Computed values

According to PBEsol, the (100) surface of orthorhombic La3Cu (space group Pnma) (7.0 Å thick layer) has a surface energy of 0.93 J/m2.
According to HSE06, the (0001) surface of rhombohedral Ta3Mo4 (space group R-3m) (6.5 Å thick layer) (remark: doubtful: it includes the strain energy of another functional's geometry) has a surface energy of 3.95 J/m2.
According to r2SCAN, the (001) surface of monoclinic PtNiZn3 (space group C2/c) (4.3 Å thick layer) has a surface energy of 1.32 J/m2.
At the HSE06 level, the (11-20) surface of trigonal Ru5Co3 (space group P3m1) (4.0 Å thick layer) (remark: doubtful: it includes the strain energy of another functional's geometry) shows a surface energy of 2.61 J/m2.
According to AM05, the (110) surface of tetragonal Y3ScIn4 (space group P4/mmm) (7.7 Å thick layer) (remark: doubtful: it includes the strain energy of another functional's geometry) has a surface energy of 1.09 J/m2.
According to r2SCAN, the (11-20) surface of rhombohedral BaMg2Au (space group R3m) (9.6 Å thick layer) has a surface energy of 0.63 J/m2.
At the PBEsol level, the (11-20) surface of InGa4P4As (space group R3m) (3.9 Å film) shows a surface energy of 0.61 J/m2.
At the SevenNet-l3i5 (machine-learned potential) level, the (001) surface of B19 MoRh (9.6 Å thick layer) shows a surface energy of 1.88 J/m2.
At the N12 level, the (001) surface of YMoN3 (space group C2/c) (11.5 Å film) (remark: doubtful: it includes the strain energy of another functional's geometry) shows a surface energy of 1.44 J/m2.
According to r2SCAN+SOC, the (100) surface of orthorhombic Ti5Pd (space group Cmmm) (8.7 Å thick layer) (remark: doubtful: it includes the strain energy of another functional's geometry) has a surface energy of 1.90 J/m2.
According to r2SCAN+rVV10, the (110) surface of tetragonal Ti3NbRu4 (space group P4/mmm) (8.7 Å thick layer) has a surface energy of 2.90 J/m2.
At the HSE06 level, the (110) surface of cubic Fr2TlRhF6 (space group Fm-3m) (6.5 Å thick layer) shows a surface energy of 0.19 J/m2.